DFT results

r2SCAN+rVV10 gives a surface Ru atom (bonded to O and 9 Ru, and to Ge of the adsorbate; 1.1 Å below the adsorbate-free surface's top heavy atom) beside reacted GeH4 (split into GeH3 (on Ru) and H (on Ru)) on Ru(0001) with a quarter monolayer of atomic oxygen adsorbed at hcp hollows in a (2×2) arrangement (surface coverage 0.99 nm⁻²) (remark: other products may be lower) a bond length Ru-O of 2.02 Å, a shortest bond length Ru-Ru of 2.56 Å, a longest bond length Ru-Ru of 2.86 Å and a bond length Ru-Ge (to the adsorbate) of 2.89 Å.